crystal & space group & method & energy of mixing from Rb2OsO2F4 and Cs2OsO2F4 in the C2/m structure [meV/atom] \\
\hline
CsRbOsO2F4 & Cm, #8 & LDA & 7.332 \\